Simulation summary

compound & symmetry & case & theory & remark & result \\
\hline
Mg3VO4 & I4/mmm & - & r2SCAN+U & - & magnetization M 0.00 μB per atom \\
Al$_4$SnSb$_2$Te & #121 & - & r2SCAN+rVV10 & - & K$_0$ 53 GPa \\
Cu$_2$MgO$_4$(0 0 1) & #141 & - & r2SCAN+U & may be polar & γ$_{surf}$ 1.01 J/m2 \\
Ta$_5$Re$_3$ & #229 & spin-orbit: if heavy & Ziman's formula (on r2SCAN's electron-phonon coupling, with PBEsol's spin-orbit correction) & - & (1/ρ)(dρ/dT) of the phonon-limited resistivity at room temperature in r2SCAN with any SOC correction 0.365 % per K \\
cadmium silicon phosphide chalcopyrite & - & - & r²SCAN & - & computed Kane energy at the minimum direct band gap 0.00 eV \\
beta-cadmium oxalate & - & - & HSE06 & - & computed smallest direct band-gap energy E$_g$,dir 5.17 eV \\
Ni6Sn2Sb & I4mm & - & r2SCAN+rVV10 & - & volume per atom 14.5 Å³ per atom \\
Tm$_2$Te$_4$O$_{11}$ & #15 & - & r²SCAN & - & electronic contribution to the dielectric constant from r2SCAN 4.40 \\